We ran DFT (PBEsol) on a (10-10)-oriented surface of MoTaN₂ in P-3m1 (9.9 Å thick film) and found that its density of states within about 0.2 eV of the Fermi level is 0.390 states/eV per atom.

We ran DFT (PBEsol) on a (010)-oriented surface of RuZrP in Pnma (3.9 Å thick film) and found that its density of states within about 0.2 eV of the Fermi level is 0.814 states/eV per atom.

When the (100) surface of Y2Ni2Al in Immm (6.2 Å film) is calculated with AM05, the density of states within about 0.2 eV of the Fermi level is 0.852 states/eV per atom.

When a (100)-oriented surface of BiIn in P4/nmm (9.8 Å thick film) is calculated with DFT (PBE) (remark: doubtful), the density of states within about 0.2 eV of the Fermi level is 0.399 states/eV per atom.

When a film, in (111) orientation, of Fe₃Ge (roughly 8 Å in thickness, outermost Fe sites occupied by Os) is calculated with DFT (PBEsol), the density of states within about 0.2 eV of the Fermi level is 1.180 states/eV per atom, the spin polarisation near the Fermi level is -21.68 % and the largest spin moment on one atom is 2.082 μB.

We ran DFT (PBE) on the (100) surface of Li4Mg in C2/m (13.7 Å film) and found that its density of states within about 0.2 eV of the Fermi level is 0.540 states/eV per atom.

When a film, in (110) orientation, of AgLi (roughly 11 Å in thickness, outermost Li sites occupied by Zn) is calculated with r2SCAN meta-GGA, the density of states within about 0.2 eV of the Fermi level is 0.339 states/eV per atom.

When a film, in (10-10) orientation, of ReTiSi (about 8 Å thick, orientation given in the ordered crystal's axes, with cobalt in place of the outermost rhenium) is calculated with DFT (PBEsol) (remark: doubtful), the density of states within about 0.2 eV of the Fermi level is 0.335 states/eV per atom.

We ran DFT (PBE) on a (10-10)-oriented surface of Sn₂CuAu in P-3m1 (11.2 Å thick film) and found that its density of states within about 0.2 eV of the Fermi level is 0.468 states/eV per atom.

When a (100)-oriented surface of Ni₂LuB₂C in I4/mmm (3.4 Å thick film) is calculated with DFT (PBE), the density of states within about 0.2 eV of the Fermi level is 0.513 states/eV per atom.

We ran DFT (PBEsol) on the (010) surface of TaNb2N3 in Amm2 (5.9 Å film) and found that its density of states within about 0.2 eV of the Fermi level is 0.578 states/eV per atom.

We ran DFT (PBE) on a (010)-oriented surface of MoNb in Cmmm (18.2 Å thick film) and found that its density of states within about 0.2 eV of the Fermi level is 0.746 states/eV per atom.

When AlWN₂ in P3m1 is calculated with DFT (PBE), the density of states within about 0.2 eV of the Fermi level is 0.680 states/eV per atom and the mean Fermi velocity is 2.386 10⁵ m/s.

When the (11-20) surface of PbSiGe2 in R3m (6.3 Å film) is calculated with DFT (PBE), the density of states within about 0.2 eV of the Fermi level is 0.505 states/eV per atom.

We ran WC on a film, in (100) orientation, of CuTi (roughly 8 Å in thickness, outermost Cu sites occupied by Ag) and found that its density of states within about 0.2 eV of the Fermi level is 1.083 states/eV per atom.

We ran WC on VO₂(R) and found that its density of states within about 0.2 eV of the Fermi level is 0.516 states/eV per atom, its spin polarisation near the Fermi level is 93.14 % and its largest spin moment on one atom is 0.826 μB.

When a (001) film of NbH (about 8 Å thick, with Cl for the outermost H) is calculated with DFT (PBE), the density of states within about 0.2 eV of the Fermi level is 1.135 states/eV per atom.

When a (001)-oriented surface of NiPdSi₂ in P2₁/m (17.5 Å thick film) is calculated with DFT (PBEsol), the density of states within about 0.2 eV of the Fermi level is 0.368 states/eV per atom.

When a 2D form of HfSeTe in P3m1 (3 layers thick) is calculated with optB88-vdW, the density of states within about 0.2 eV of the Fermi level is 0.206 states/eV per atom.

When CoFeNbSi in F-43m is calculated with DFT (PBE), the density of states within about 0.2 eV of the Fermi level is 0.303 states/eV per atom, the mean Fermi velocity is 2.627 10⁵ m/s, the spin polarisation near the Fermi level is 87.42 % and the largest spin moment on one atom is 1.103 μB.

When a (11-20)-oriented surface of Al₄CuPt in R-3m (8.2 Å thick film) is calculated with optB88-vdW, the density of states within about 0.2 eV of the Fermi level is 0.407 states/eV per atom.

We ran DFT (PBEsol) on a (11-20)-oriented surface of MoSi₃C₄ in P3m1 (7.7 Å thick film) and found that its density of states within about 0.2 eV of the Fermi level is 0.265 states/eV per atom.

When a (100) film of TiGa3 (about 8 Å thick, with Ge for the outermost Ga) is calculated with DFT (PBE), the density of states within about 0.2 eV of the Fermi level is 0.479 states/eV per atom.

When the (001) surface of W3Ge2Si4 in C2/m (13.5 Å film) is calculated with DFT (PBEsol), the density of states within about 0.2 eV of the Fermi level is 0.476 states/eV per atom.